Task: estimate the WC result for ScInN2 (P-1, triclinic).
Answer: enthalpy of formation -1.15 eV per atom

Q: What does DFT-PBE give for BaHCl (P63/mmc, hexagonal)?
A: The enthalpy of formation is -1.60 eV per atom.

Q: What does DFT-PBE give for TaReB4 (P-6m2, hexagonal)?
A: The enthalpy of formation is -0.36 eV per atom.

Q: What does PBE+D3(BJ) give for InGaBiCl (P63mc, hexagonal)?
A: The enthalpy of formation is -0.31 eV per atom.

Q: What does PBE+U give for KLi4VO5 (P-1, triclinic)?
A: The enthalpy of formation is -2.29 eV per atom.

Q: What does DFT-PBE give for Y2ScAlO6 (I4/m, tetragonal) (remark: doubtful: it includes the strain energy of another functional's geometry)?
A: The enthalpy of formation is -3.39 eV per atom.

Q: What does SevenNet-0 (machine-learned potential) give for KYTi2O6 (Amm2, orthorhombic)?
A: The enthalpy of formation is -3.03 eV per atom.

Task: estimate the DFT (LDA) result for InAlN2 (P-6m2, hexagonal).
Answer: enthalpy of formation -0.62 eV per atom

Q: What does DFT-PBE give for Sc3AlIn2N6 (C2/m, monoclinic) (remark: doubtful: it includes the strain energy of another functional's geometry)?
A: The enthalpy of formation is -0.97 eV per atom.

Task: estimate the TPSS result for Tl2ZnCl4 (P21, monoclinic) (remark: doubtful: it includes the strain energy of another functional's geometry).
Answer: enthalpy of formation -1.10 eV per atom

Q: What does DFT-PBE give for Tl2CdSnTe4 (I-42m, tetragonal)?
A: The enthalpy of formation is -0.31 eV per atom.

Q: What does DFT (LDA) give for Zn3CTe (Pmmm)?
A: The enthalpy of formation is 0.38 eV per atom.

Task: estimate the SCAN result for GaKO2 (P63/mmc, hexagonal) (remark: doubtful: it includes the strain energy of another functional's geometry).
Answer: enthalpy of formation -1.60 eV per atom

Q: What does rVV10 give for ScAlN2 (R-3m, rhombohedral)?
A: The enthalpy of formation is -1.61 eV per atom.

Task: estimate the DFT-PBEsol result for Au5Sb (R32, rhombohedral).
Answer: enthalpy of formation 0.03 eV per atom

Task: estimate the PBE+U result for CrSbO2F2 (C2/c).
Answer: enthalpy of formation -2.45 eV per atom